Calculated properties

Within r2SCAN+rVV10, the (100) surface plane of Cs$_2$CuMnCl$_6$ in I4/mmm (14.4 Å thick) is found to have a work function of 5.83 eV.

A $\mathrm{Ag_{Cd}}$ center (site 1 of 2) in Ba$_2$Cd$_2$Sb$_3$ in C2/m (Ag doping level: 25%) was studied in GGA-PBEsol, where its density of states within about 0.4 eV of the Fermi level equals 0.366 states/eV per atom.

Within r²SCAN, Ti$_3$MoC$_3$ in Cmcm is found to have a density of states within about 0.4 eV of the Fermi level of 0.330 states/eV per atom.

Within r2SCAN+D3(BJ)-ATM, the (100) surface of CdHg2Se2Te in Cmc21 (6.6 Å film) is found to have a calculated band gap of 1.76 eV.